Calculated properties

Compound	Symmetry	Theory	Result
Al₃ZnKGe	Cmcm	GGA-PBE	crystal density 3.00 g/cm^3; formation energy ΔEcp relative to the most competing phases 76 meV atom⁻¹; cohesive energy (E_coh) 2.70 eV per atom; Fermi-level density of states 0.26 per eV per atom
BeNbSi	P6₃/mmc	PBEsol, Reuss's bound at 300 K	PBEsol-calculated K_Reuss at 300 K 172 GPa
CsLi(N3)2	Cmcm	HSE	calculated Eg 5.0 eV
Pd₄CsP₂	Cmmm	GGA-PBE	magnetization M 0.0 Bohr magnetons per atom
PtCoZrSc	F4̄3m	r²SCAN	highest magnetic moment on any atom 1.68 μ_B; magnetization 0.00 T; absolute DOS spin polarization at EF 0.0 %; energy of the lowest non-ferromagnetic order relative to the ferromagnetic state -22 meV per magnetic atom
PtLu₂CO₂	Immm	r2SCAN+rVV10	lowest principal plasma energy 0.57 eV; solar absorptivity of a planar surface 57 %; localized surface plasmon resonance quality factor −ε1/ε2 at 633 nm 0.22; reflectance at 633 nm 47 %; difference in %R between polarizations (λ = 633 nm) 72 points
ZnSrOTe	R3m	r²SCAN	formation energy from the elements -1.8 eV per atom
SiP2	P-421m	r²SCAN	crystal density 2.37 g/cm^3; formation energy ΔEcp relative to the most competing phases 26 meV atom⁻¹; cohesive energy (E_coh) 3.94 eV per atom